compound & symmetry & method & cell length a [angstrom] & length of lattice vector c [angstrom] \\
\hline
Ni$_{6}$SiSb & P4/mmm, No. 123 & r2SCAN meta-GGA & 3.595 & 7.110 \\